{"formula": "one Nb adatom on free-standing monolayer 1H-MoS2 with a pore made by emptying the three S columns around one ring", "xc": "rev-vdW-DF2 on r2SCAN+rVV10 geometries", "remark": "the same calculation in r2SCAN+rVV10 missed its lab check", "binding strength at the deepest site, measured from the isolated atom (positive if bound) [eV]": 7.68, "saddle-point energy for permeation relative to the free atom [eV]": -5.49, "energy at the most stable site relative to an adatom on the pristine sheet [eV]": -4.71, "energy at the top of the pass-through path measured from the adatom state on the pristine monolayer [eV]": -2.53}
{"formula": "MFM capacitor at V = 0 (film: Pca21 ZrO2 (001), both electrodes: W (110))", "case": "8 cation planes thick, bcc W strained to fit the film, abrupt single-domain model, polarization counted from cubic fluorite, polarized from bottom to top, with one O moved from the film's outermost layer into the electrode at the bottom interface, one per 80 Å², neutral cell, planes counted from the interface that the polarization points away from", "xc": "r2SCAN+rVV10", "remark": "not checked against measurements", "mean net Bader charge on the cations of cation layer 7 [e]": 2.67, "mean net Bader charge on the cations of cation layer 8 [e]": 2.29}
{"formula": "metallic rhodium", "sg": "#225", "case": "solute element Ru at the (111)-oriented free surface, Ru substituting for a mid-terrace surface Rh atom on unreconstructed vicinal (332), close-packed B-type steps (triangular microfacet), terrace width 12.3 Å, one Ru per 8.0 Å of step", "xc": "DFT (PBEsol)", "z − z(unrelaxed terrace) [Å]": -0.11, "shortest ruthenium-rhodium distance [Å]": 2.57}
{"formula": "monoclinic hafnium dioxide", "sg": "#14", "case": "substitutional Sc impurity at the Hf site complexed with a substitutional Y impurity at the Hf site, lowest-energy configuration for each charge state", "xc": "DFT (r2SCAN)", "remark": "the pair may not be bound; not checked against measurements", "relaxation volume in charge state -2 with the Fermi level at the valence band maximum [Å3]": 9.4, "Ω_rel for q = -2 with EF at the conduction-band minimum [Å3]": 7.7, "strain derivative of the defect formation energy, dE_f/dε, for biaxial tension in the (001) plane, q = -2, EF at the VBM [meV/%]": -196, "rate of change of formation energy with axial tensile strain, stress applied along [100] only, charge -2, electron chemical potential at the valence band maximum [meV/%]": -129}
{"formula": "single HF molecule on ideal (defect-free) free-standing 2D InSe monolayer", "case": "physically adsorbed", "xc": "r2SCAN+rVV10", "total spin magnetic moment [μ_B]": 0.00}
{"formula": "aqueous cleavage of the B-O bond of B(OH)F-OSi(OH)3 (a cluster model of borosilicate glass) by HO2⁻ (keeping its O-O bond)", "case": "explicit solvation by 3 further H2O, 1 mol dm⁻³ etchant, by an associative mechanism", "xc": "LC-ωPBE-D3(BJ)/SMD//B3LYP-D4", "remark": "this method missed its lab check; the change with temperature is unreliable", "log10 of the per-bond transition state theory rate in s⁻¹ at 80 °C in 1 M etchant": 0.4}
{"formula": "amorphous indium gallium oxide with an atomic In:Ga ratio of 1:5", "case": "O atom (bonded to 1 In and 2 Ga at 1.86 to 2.08 Å), defect-free, melt-quenched sample 6", "xc": "DFT (r2SCAN)", "remark": "such values missed their lab check; a learned potential made the glass", "¹⁷O quadrupole coupling constant (C_Q) [MHz]": 5.10, "quadrupolar asymmetry": 0.57}
{"formula": "sapphire (aluminium oxide)", "case": "substitutional S impurity at the O site, charge +1, spin 1/2, about C2 symmetry, nucleus: Al with 6 O at 1.84 to 2.06 Å, 4.74 Å from the atom with the most spin, mean of 2 alike", "xc": "PBEsol on HSE06 geometries", "remark": "this charge is never the stable one; the isotropic part lacks core polarization", "isotropic hyperfine parameter a for ²⁷Al [MHz]": 4.00, "²⁷Al dipolar hyperfine coupling b (A∥ = a_iso + 2b) [MHz]": 1.19}
{"formula": "interstitial-type O defect near the boundary of non-crystalline HfO2 on non-crystalline SiO2", "case": "2.1 Å deep in a-HfO2 from interface 2, coordination 1 Hf + 1 Si (q = 0), 2 Hf + 1 Si (q = -2)", "xc": "TASK", "remark": "one site in one model; a metastable level in HSE06; the defect moves or rebonds away from this site; its depth differs with its charge; the same calculation in HSE06 missed its lab check", "0/-1 trap level above the valence band edge of amorphous HfO2 [eV]": 1.40}
{"formula": "ordered AlSb0.75As0.25", "sg": "#215", "case": "substitutional Ni impurity at the Al site, ordered alloy", "xc": "hybrid DFT (HSE06)", "d_min(Ni–As), q = 0 [Å]": 2.41, "Ni off-site displacement, q = 0 [Å]": 0.21, "d_min(Ni–As), q = -1 [Å]": 2.42, "Ni off-site displacement, q = -1 [Å]": 0.15, "d_min(Ni–As), q = -2 [Å]": 2.38, "Ni off-site displacement, q = -2 [Å]": 0.12}
{"formula": "amorphous SiO2 with a surface OH concentration of 4.1 × 10¹⁴ cm⁻²", "case": "etch step (*O)3SiF + HF(g) → (*O)2SiF2 + *OH (HF breaking the Si-O back bond), site with one Si atom initially bonded to one F (1.59 Å) and three O (1.60, 1.63, 1.63 Å), 1.45 nm² surface cell", "xc": "ωB97M-V//r2SCAN+rVV10 with a CCSD(T) cluster correction", "remark": "r2SCAN+rVV10 missed its lab check on barriers; one patch of a glass that a learned potential made; one site of one small amorphous model; the reference surface relaxed to a lower form; the surface is metastable, as it has a lower form", "activation energy from the adsorbed state [eV]": 1.44}
{"formula": "diniobium nitride", "sg": "#162", "case": "O bound to the Nb vacancy, O coordination: 5 Nb + 2 N, incl. E_f(V_Nb) vs. elemental Nb, O source: H2O, H2 released", "xc": "DFT (r2SCAN)", "remark": "not checked against measurements", "solution energy without ZPE correction [eV]": 1.53, "dissolution energy including zero-point vibrational energy [eV]": 1.31}